Calculated properties

formula & system & functional & result \\
\hline
Co at a (10-11)[1-210] STGB in hcp Ru & dopant on Ru site, 1.52 dopant atoms/nm² & r²SCAN & minimum Co-Ru distance 2.49 Å; Bader charge on the cobalt solute 0.15 e; increase in normal expansion over the pure, solute-free grain boundary -0.03 Å \\
CsCl-type RuAl Σ3 (112)[1-10] symmetric tilt boundary with Co replacing Al & number of solute atoms per unit GB area = 4.59 nm⁻² & r²SCAN & minimum Co-Ru distance 2.55 Å; minimum Co-Al distance 2.99 Å; Bader charge on the cobalt solute 0.26 e; increase in normal expansion over the pure, solute-free grain boundary -0.01 Å; Co solute magnetic moment 2.01 μB \\